Simulation summary

## orthorhombic AlB$_{3}$P$_{4}$ (space group Imm2, #44)
DFT (PBE) results
remark: doubtful: it includes the strain energy of another functional's geometry
E$_{f}$: 0.22 eV/atom

## triclinic Li$_{4}$GeO$_{4}$ (space group P$\bar{1}$, #2), -1% biaxial strain in the (001) plane
DFT (PBEsol) results
computed minimum direct energy gap: 4.135 eV

## W2TeMoO12 (space group Pmmm), at 3 GPa
SevenNet-0 (machine-learned potential) results
volume: 14.0 Å^3/atom

## TiSi (space group R-3m)
DFT (PBE) results
volume: 15.1 Å^3/atom

## tetragonal WCrO$_{6}$ (space group P4cc, #103)
DFT (PBEsol) results
remark: doubtful: the gap is so narrow that the bands may be crossed or inverted
computed E$_{gap}$: 0.02 eV

## cubic ZrTiIr$_{4}$ (space group F$\bar{4}$3m, #216)
DFT (PBE) results
computed E$_{gap}$: 0.00 eV

## orthorhombic Au$_{4}$PbSnP$_{4}$ (space group Amm2, #38), -1.5% biaxial strain in the (001) plane
DFT (PBE) results
distance from lead to the furthest atom in its first coordination sphere: 3.314 angstrom
out-of-plane strain normal to (001): 0.836 %

## orthorhombic Fe$_{2}$CoNiB$_{2}$ (space group Fmm2, #42), +2.25% biaxial strain in the (001) plane
revPBE results
computed E$_{gap}$: 0.00 eV